[GW (G₀W₀@PBEsol)] Ruddlesden-Popper Ba2SnO4: computed smallest direct gap = 4.671 eV